With r2SCAN, we obtain for a (110)-oriented surface of Fe3Zn (Fm-3m, no. 225) an E_surf of 2.03 J/m^2.

With r2SCAN, we obtain for a (101)-oriented surface of Cs5SiBiAs2 (Pnma, no. 62) an E_surf of 0.21 J/m^2.

With r2SCAN, we obtain for a (110)-oriented surface of Pd3PtHg4 (I4/mmm, no. 139) an E_surf of 0.90 J/m^2.

With r2SCAN, we obtain for a (101)-oriented surface of manganese germanium nitride (I-42d, no. 122) an E_surf of 2.24 J/m^2.

Calculations on a (211)-oriented surface of BeAl2Se4 (Fd-3m, no. 227) with r2SCAN (remark: perhaps lowered by a distortion) yield an E_surf of 0.34 J/m^2.

Calculations on the (001) surface of Ba8In8O19 (Cm) with r2SCAN (remark: may be polar) yield an E_surf of 1.03 J/m^2.

With r2SCAN, we obtain for a (110)-oriented surface of Al2SiSe (I-42d, no. 122) an E_surf of 0.78 J/m^2.

Calculations on a (101)-oriented surface of La2Si2P5H (P21, no. 4) with r2SCAN yield an E_surf of 0.68 J/m^2.

Calculations on a (11-20)-oriented surface of BPH6 (R3, no. 146) with r2SCAN+rVV10 yield an E_surf of 0.11 J/m^2.

With r2SCAN, we obtain for a (2-1-16)-oriented surface of La7Y2BiP6S2 (R-3, no. 148) an E_surf of 0.64 J/m^2.

With r2SCAN, we obtain for a (112)-oriented surface of ZrCu6Ga6 (Immm, no. 71) an E_surf of 1.51 J/m^2.

With r2SCAN, we obtain for a (10-1)-oriented surface of Mg3TiVN5 (P21, no. 4) an E_surf of 1.83 J/m^2.

With r2SCAN, we obtain for a (111)-oriented surface of Zn4As2Br3 (Pa-3, no. 205) an E_surf of 0.36 J/m^2.

Calculations on a (110)-oriented surface of La2Ga3AlN6 (P1, no. 1) with r2SCAN yield an E_surf of 1.26 J/m^2.

With r2SCAN, we obtain for a (021)-oriented surface of SnGeO4 (P2/c, no. 13) an E_surf of 1.39 J/m^2.

With r2SCAN+rVV10, we obtain for the (10-14) surface of Na2SnGeI3Br3 (R3) an E_surf of 0.19 J/m^2.

Calculations on a (11-23)-oriented surface of LiLa2Mg16 (R3m, no. 160) with r2SCAN yield an E_surf of 0.88 J/m^2.

With r2SCAN+rVV10, we obtain for a (110)-oriented surface of Ag2Bi2WO7 (Cc, no. 9) an E_surf of 0.79 J/m^2.

Calculations on a (111)-oriented surface of NiCuAl2 (Fm-3m, no. 225) (spin polarization neglected) with r2SCAN yield an E_surf of 1.72 J/m^2.

With r2SCAN, we obtain for the (110) surface of LiGa2Al3O8 (P4332) an E_surf of 1.82 J/m^2.

Calculations on a (111)-oriented surface of Cd4Sb3As (P21, no. 4) with r2SCAN+rVV10 yield an E_surf of 0.56 J/m^2.

Calculations on the (10-1) surface of Ca2Mg(CO3)3 (Cc) with r2SCAN yield an E_surf of 0.79 J/m^2.

With r2SCAN, we obtain for a (130)-oriented surface of Mg2AgB3 (Cmcm, no. 63) an E_surf of 1.44 J/m^2.

With r2SCAN+rVV10, we obtain for the (12-32) surface of NF3 (P-3) (remark: perhaps lowered by a distortion) an E_surf of 0.07 J/m^2.